DFT results

Compound  System  Method  Remark  ΔE_elec(triplet − singlet) [eV]
gaseous Ta(SH)3  name: tris(sulfanyl)tantalum  ωB97M-V//ωB97X-D3(BJ)  a ground state's spin is unsure; the neutral has a lower form  0.05
gaseous Re(OH)4⁺  singlet, cation of: tetrahydroxorhenium  PBE0-D3(BJ)//ωB97X-D3(BJ)  -  0.25
gaseous Ru(CO)(PMe3)  name: carbonyl(trimethylphosphine)ruthenium  r2SCAN-D4//ωB97X-D3(BJ)  a ground state's spin is unsure  0.24
gaseous RhI4⁻  singlet, anion of: rhodium tetraiodide  r2SCAN-D4//ωB97X-D3(BJ)  a ground state's spin is unsure  -0.20